DFT results

According to DFT (PBEsol), alpha-titanium (space group P63/mmc) has a lattice constant a of 2.895 Å and a lattice constant c of 4.582 Å. In the lab, it shows a = 2.95, c = 4.7 Å (hcp (A3)).

At the DFT (LDA) level, the (010) face of In2Al2BAs5 (space group Cm) (t_film = 4.0 Å) shows an ionization energy of 5.51 eV.

According to r2SCAN+rVV10, GeBi2Te4 (space group R3m) (remark: doubtful) has an electron effective mass of 0.15 electron masses.

At the GFN1-xTB (tight binding) level, P incorporated on the Sn sublattice (P_{Sn}) in Ge7Sn (space group P3m1) (1 out of 4) shows a theoretical gap between filled and empty levels of 0.000 eV.